First-principles data

We ran r2SCAN on HfTi2Al3 (Cmmm) and found that its average partial charge on hafnium by Bader partitioning is 0.53 e, its average partial charge on titanium by Bader partitioning is 0.81 e and its average partial charge on aluminum by Bader partitioning is -0.72 e.

We ran r2SCAN on HfTa(PO4)3 (R3c) and found that its average partial charge on hafnium by Bader partitioning is 2.88 e, its average partial charge on tantalum by Bader partitioning is 3.18 e, its average partial charge on phosphorus by Bader partitioning is 3.93 e and its average partial charge on oxygen by Bader partitioning is -1.49 e.

When CaSn3(P2O7)2 (P2_1/c) is calculated with r2SCAN, the average partial charge on calcium by Bader partitioning is 1.70 e, the average partial charge on tin by Bader partitioning is 1.53 e, the average partial charge on phosphorus by Bader partitioning is 3.87 e and the average partial charge on oxygen by Bader partitioning is -1.55 e.

We ran r2SCAN on Hf2TaBi (P4/mmm) and found that its average partial charge on hafnium by Bader partitioning is 0.86 e, its average partial charge on tantalum by Bader partitioning is -0.56 e and its average partial charge on bismuth by Bader partitioning is -1.15 e.